Computed values

formula	symmetry	functional	result
Mn3Si5	P-4n2, tetragonal	DFT (r2SCAN)	average net Bader charge per Mn atom -0.13 e; average net Bader charge per Si atom 0.08 e
PbLiRbI4	P2_1/m, monoclinic	r²SCAN+rVV10	average net Bader charge per Rb atom 0.84 e; average net Bader charge per Li atom 0.88 e; average net Bader charge per Pb atom 1.06 e; average net Bader charge per I atom -0.70 e
RbBaZnF6	Imma	DFT (r2SCAN)	average net Bader charge per Rb atom 0.93 e; average net Bader charge per Ba atom 1.73 e; average net Bader charge per Zn atom 1.72 e; average net Bader charge per F atom -0.73 e
Ni5Cs6F16	Cmce, orthorhombic	r²SCAN+U	average net Bader charge per Cs atom 0.93 e; average net Bader charge per Ni atom 1.45 e; average net Bader charge per F atom -0.80 e
La2Zn3Ge6	Cmcm	DFT (r2SCAN)	average net Bader charge per La atom 1.48 e; average net Bader charge per Zn atom 0.12 e; average net Bader charge per Ge atom -0.55 e
In4Pt2Pd	R-3m, rhombohedral	DFT (r2SCAN)	average net Bader charge per Pd atom -0.54 e; average net Bader charge per Pt atom -1.15 e; average net Bader charge per In atom 0.71 e
Pt4RhNb	C2/m, monoclinic	DFT (r2SCAN)	average net Bader charge per Nb atom 1.69 e; average net Bader charge per Rh atom 0.02 e; average net Bader charge per Pt atom -0.43 e
C10H18O4Pb	P-1, triclinic	r²SCAN+rVV10	average net Bader charge per Pb atom 1.51 e; average net Bader charge per H atom 0.01 e; average net Bader charge per C atom 0.34 e; average net Bader charge per O atom -1.27 e
Cs3Cu3Ta2S8	C2	r²SCAN+rVV10	average net Bader charge per Cs atom 0.83 e; average net Bader charge per Cu atom 0.47 e; average net Bader charge per Ta atom 1.96 e; average net Bader charge per S atom -0.98 e
C13H12F3N5	P-1, triclinic	r²SCAN+rVV10	average net Bader charge per C atom 0.43 e; average net Bader charge per H atom 0.07 e; average net Bader charge per N atom -0.88 e; average net Bader charge per F atom -0.68 e
Au9Mg3Y2	C222, orthorhombic	DFT (r2SCAN)	average net Bader charge per Y atom 1.88 e; average net Bader charge per Mg atom 1.60 e; average net Bader charge per Au atom -0.95 e
MnCa3N3	P6_3/m, hexagonal	DFT (r2SCAN)	average net Bader charge per Ca atom 1.44 e; average net Bader charge per Mn atom 0.79 e; average net Bader charge per N atom -1.70 e
Ag5BS4	Pmmn, orthorhombic	DFT (r2SCAN)	average net Bader charge per Ag atom 0.38 e; average net Bader charge per B atom 1.62 e; average net Bader charge per S atom -0.88 e
inverse perovskite LiSrH3	Pm-3m	DFT (r2SCAN)	average net Bader charge per Li atom 0.86 e; average net Bader charge per Sr atom 1.48 e; average net Bader charge per H atom -0.78 e
Sr2ScPaO6	P21/c	DFT (r2SCAN)	average net Bader charge per Sr atom 1.61 e; average net Bader charge per Sc atom 2.11 e; average net Bader charge per Pa atom 2.87 e; average net Bader charge per O atom -1.37 e
Hf4MoAu3	P4/mmm	DFT (r2SCAN)	average net Bader charge per Hf atom 1.47 e; average net Bader charge per Mo atom -1.14 e; average net Bader charge per Au atom -1.58 e